Simulation summary

Task: estimate the DFT (r2SCAN) result for the (10-11) surface of ScTaN2 (P63/mmc).
Answer: surface energy γ 2.56 J m-2

Task: estimate the r2SCAN+rVV10 result for CH$_{2}$BN (Pmm2, no. 25).
Answer: B$_{0}$ 87 GPa

Q: What does r2SCAN, Reuss's bound at 300 K give for Lu2Si2O7 (P21/c)?
A: The bulk modulus in the Reuss approximation at room temperature from the r2SCAN meta-GGA is 149.6 GPa.

Q: What does HSE06, on the structure from r2SCAN+rVV10, of the electrons alone, at long wavelengths give for SiSe$_{2}$ (silicon(IV) selenide) (I-42d, no. 122)?
A: The HSE06 birefringence is 0.019 and the refractive index from the HSE06 hybrid functional is 2.410.